First-principles data

r²SCAN+rVV10 run on orthorhombic Y3SnTe2 (space group Immm, #71) finished: interband ε2 (3 eV) = 8.5, interband ε2 (5 eV) = 7.8